Simulation summary

formula & space group & method & result \\
\hline
calcite calcium carbonate & - & DFT (PBE) & magnetic moment per atom 0.0 Bohr magnetons per atom \\
Gd$_3$Mg$_5$Tl$_4$ & No. 10 & DFT-LDA & mass density 8.30 g/cm³; DOS at E$_F$ 0.58 per eV per atom \\